crystal & system & method & remark & shortest edge of the pseudocubic cell [Å] & middle edge of the pseudocubic cell [Å] & longest edge of the pseudocubic cell [Å] \\
\hline
tetragonal P42/nmc HfO$_2$ co-doped with La on 3.12% of cation sites and F on 1.56% of anion sites & stress-free, one quasi-random Hf31LaO63F cell & DFT-LDA & not checked against measurements & 5.038 & 5.038 & 5.120 \\
antipolar orthorhombic HfO$_2$ (space group Pbca) with substitutional tin at 3.12% of cation sites and charge-uncompensated vacancies at 3.12% of O sites & stress-free, one quasi-random Hf31SnO62 cell & DFT-LDA & not checked against measurements & 4.942 & 5.009 & 5.178 \\
Pca2₁ Hf$_{0.5}$Zr$_{0.5}$O$_2$ & clamped to the polar phase's (001) plane at +1% biaxial strain, in its own lowest orientation, one quasi-random Hf16Zr16O64 cell & r²SCAN & not checked against measurements & 5.026 & 5.101 & 5.319 \\
antipolar ZrO$_2$ (Pbca, No. 61) with 6.25% N occupancy of the anion positions and 3.12% of the O positions unoccupied to compensate & stress-free, Zr32O58N4 cell & GGA-PBEsol & not checked against measurements & 5.048 & 5.096 & 5.219 \\
polar Pca2₁ phase of ZrO$_2$ with 6.25 cat.% Ge & clamped to the polar phase's (111) plane at +2% biaxial strain, in its own lowest orientation, one quasi-random Zr30Ge2O64 cell & DFT-LDA & not checked against measurements; the best-oriented polar phase is strongly distorted & 5.029 & 5.038 & 5.277 \\
tetragonal (P42/nmc) HfO2 with Si on 3.12% of the cation sites & stress-free, one quasi-random Hf31SiO64 cell & r²SCAN+rVV10 & not checked against measurements & 5.039 & 5.039 & 5.177 \\
monoclinic (P21/c) HfO2 with Mg on 3.12% of the cation sites and compensating vacancies on 1.56% of the O sites & clamped to the polar phase's (111) plane at +1% biaxial strain, in its own lowest orientation, one quasi-random Hf31MgO63 cell & DFT-LDA & not checked against measurements & 4.871 & 5.012 & 5.236 \\
tetragonal P42/nmc HfO$_2$ with Al substituting 12.5% of the cation sites and charge-compensating vacancies on 3.12% of the O sites & clamped to the polar phase's (001) plane at 0% biaxial strain, in its own lowest orientation, one quasi-random Hf28Al4O62 cell & r²SCAN & not checked against measurements; the tetragonal cell is distorted, and is tetragonal only on average & 4.982 & 5.032 & 5.278 \\
tetragonal P42/nmc Hf$_{0.5}$Zr$_{0.5}$O$_2$ with Mg substituting 6.25% of the cation sites and charge-compensating vacancies on 3.12% of the O sites & clamped to the polar phase's (001) plane at -2% biaxial strain, in its own lowest orientation, one quasi-random Hf15Zr15Mg2O62 cell & r²SCAN & not checked against measurements; the tetragonal cell is distorted, and is tetragonal only on average & 4.955 & 5.132 & 5.193 \\
antipolar orthorhombic (Pbca) HfO2 & clamped to the polar phase's (011) plane at +2% biaxial strain, in its own lowest orientation & r²SCAN & not checked against measurements & 5.009 & 5.081 & 5.352 \\
antipolar orthorhombic Pbca Hf$_{0.5}$Zr$_{0.5}$O$_2$ with a calcium cation fraction of 3.12% and a compensating oxygen-vacancy concentration of 1.56% of O sites & clamped to the polar phase's (111) plane at -3% biaxial strain, in its own lowest orientation, one quasi-random Zr16Hf15CaO63 cell & r²SCAN & not checked against measurements & 4.985 & 5.055 & 5.199 \\
O-deficient, Zn-doped monoclinic ZrO$_2$ (P21/c), 3.12% of cation sites holding Zn and 1.56% of O sites empty for charge neutrality & clamped to the polar phase's (001) plane at 0% biaxial strain, in its own lowest orientation, one quasi-random Zr31ZnO63 cell & r²SCAN+rVV10 & not checked against measurements & 5.058 & 5.264 & 5.281 \\
monoclinic (P21/c) Hf$_{0.5}$Zr$_{0.5}$O$_2$ with La on 12.5% and Ce on 6.25% of cation sites and compensating vacancies on 3.12% of O sites & stress-free, one quasi-random Hf13Zr13La4Ce2O62 cell & r²SCAN+rVV10 & not checked against measurements & 5.214 & 5.275 & 5.349 \\
tetragonal P42/nmc ZrO$_2$ with Gd substituting 12.5% of the cation sites and charge-compensating vacancies on 3.12% of the O sites & clamped to the polar phase's (111) plane at -2% biaxial strain, in its own lowest orientation, one quasi-random Zr28Gd4O62 cell & r²SCAN & not checked against measurements; the tetragonal cell is distorted, and is tetragonal only on average & 5.141 & 5.154 & 5.158 \\
antipolar Pbca polymorph of HfO$_2$ co-substituted with yttrium (6.25% of metal sites) and titanium (3.12% of metal sites) and compensated by oxygen vacancies (1.56% of oxygen sites) & stress-free, one quasi-random Hf29Y2TiO63 cell & r²SCAN+rVV10 & not checked against measurements & 5.019 & 5.052 & 5.229 \\
monoclinic (P21/c) HfO2 with Zn on 9.38% of the cation sites and compensating vacancies on 4.69% of the O sites & stress-free, one quasi-random Hf29Zn3O61 cell & GGA-PBEsol & not checked against measurements & 5.113 & 5.129 & 5.274 \\
tetragonal P42/nmc Hf$_{0.5}$Zr$_{0.5}$O$_2$ with Ba substituting 3.12% of the cation sites and charge-compensating vacancies on 1.56% of the O sites & clamped to the polar phase's (111) plane at +2% biaxial strain, in its own lowest orientation, one quasi-random Zr16Hf15BaO63 cell & GGA-PBEsol & not checked against measurements; the tetragonal cell is distorted, and is tetragonal only on average & 5.129 & 5.159 & 5.182 \\
antipolar Pbca polymorph of HfO$_2$ co-substituted with aluminum (12.5% of metal sites) and cerium (6.25% of metal sites) and compensated by oxygen vacancies (3.12% of oxygen sites) & stress-free, one quasi-random Hf26Al4Ce2O62 cell & r²SCAN & not checked against measurements & 5.015 & 5.055 & 5.163 \\
Pbcn-phase HfO$_2$ with Ce substituting 6.25% of the cations & clamped to the polar phase's (111) plane at +1% biaxial strain, in its own lowest orientation, one quasi-random Hf30Ce2O64 cell & GGA-PBEsol & not checked against measurements & 5.021 & 5.194 & 5.493 \\
La-doped polar orthorhombic Hf$_{0.5}$Zr$_{0.5}$O$_2$ (Pca2₁) with La on 6.25% of cation sites and charge-compensating vacancies on 1.56% of O sites & clamped to the polar phase's (111) plane at -1% biaxial strain, in its own lowest orientation, one quasi-random Hf15Zr15La2O63 cell & r²SCAN+rVV10 & not checked against measurements & 5.050 & 5.101 & 5.254 \\
Hf$_{0.5}$Zr$_{0.5}$O$_2$ in the orthorhombic Pbcn structure with 12.5% Sc and 12.5% Ta substitution on the cation sublattice & stress-free, one quasi-random Hf12Zr12Sc4Ta4O64 cell & GGA-PBEsol & not checked against measurements & 4.900 & 5.187 & 5.699 \\
HfO$_2$ in the orthorhombic Pbcn structure with 12.5% Ga and 12.5% Nb substitution on the cation sublattice & stress-free, one quasi-random Hf24Ga4Nb4O64 cell & r²SCAN+rVV10 & not checked against measurements & 4.851 & 5.131 & 5.668 \\
silicon-doped monoclinic ZrO$_2$, S.G. P21/c, 3.12% cation-site doping, 3.12% of O sites vacant and uncompensated & stress-free, one quasi-random Zr31SiO62 cell & DFT-LDA & not checked against measurements & 5.081 & 5.166 & 5.235 \\
Hf$_{0.5}$Zr$_{0.5}$O$_2$ (Pbcn, SG 60) with scandium at 6.25% of cation sites, charge neutrality being kept by oxygen vacancies at 1.56% of oxygen sites & stress-free, one quasi-random Hf15Zr15Sc2O63 cell & r²SCAN & not checked against measurements & 4.951 & 5.231 & 5.715 \\
monoclinic (P21/c) Hf$_{0.5}$Zr$_{0.5}$O$_2$ with Al on 12.5% and Ce on 6.25% of cation sites and compensating vacancies on 3.12% of O sites & stress-free, one quasi-random Hf13Zr13Al4Ce2O62 cell & r²SCAN+rVV10 & not checked against measurements & 5.098 & 5.146 & 5.293 \\
Sc-doped polar orthorhombic Hf$_{0.5}$Zr$_{0.5}$O$_2$ (Pca2₁) with Sc on 6.25% of cation sites and charge-compensating vacancies on 1.56% of O sites & clamped to the polar phase's (001) plane at 0% biaxial strain, in its own lowest orientation, one quasi-random Hf15Zr15Sc2O63 cell & r²SCAN & not checked against measurements & 5.051 & 5.088 & 5.257 \\
ZrO$_2$ in the antipolar Pbca structure with a cation-site Si doping level of 6.25% & clamped to the polar phase's (001) plane at -1% biaxial strain, in its own lowest orientation, one quasi-random Zr30Si2O64 cell & r²SCAN+rVV10 & not checked against measurements & 4.998 & 5.073 & 5.253 \\
Lu+Ta co-substituted HfO$_2$ with the tetragonal P42/nmc structure (cation-site fractions: 12.5% Lu, 12.5% Ta) & stress-free, one quasi-random Hf24Lu4Ta4O64 cell & r²SCAN+rVV10 & not checked against measurements & 5.067 & 5.080 & 5.163 \\
tetragonal P42/nmc Hf$_{0.5}$Zr$_{0.5}$O$_2$ with Y substituting 6.25% of the cation sites and charge-compensating vacancies on 1.56% of the O sites & stress-free, one quasi-random Hf15Zr15Y2O63 cell & r²SCAN+rVV10 & - & 5.080 & 5.089 & 5.166 \\
antipolar Pbca polymorph of ZrO$_2$ co-substituted with aluminum (3.12% of metal sites) and gadolinium (3.12% of metal sites) and compensated by oxygen vacancies (1.56% of oxygen sites) & stress-free, one quasi-random Zr30AlGdO63 cell & r²SCAN & not checked against measurements & 5.053 & 5.108 & 5.263 \\
monoclinic (P21/c) Hf0.5Zr0.5O2 with Mg on 3.12% of the cation sites and compensating vacancies on 1.56% of the O sites & clamped to the polar phase's (111) plane at 0% biaxial strain, in its own lowest orientation, one quasi-random Zr16Hf15MgO63 cell & r²SCAN+rVV10 & not checked against measurements; the monoclinic phase is strongly distorted & 5.069 & 5.174 & 5.383 \\
HfO$_2$:Y,F (antipolar Pbca, Y = 6.25% of cations, F = 3.12% of anions) & stress-free, one quasi-random Hf30Y2O62F2 cell & GGA-PBEsol & not checked against measurements & 5.010 & 5.071 & 5.234 \\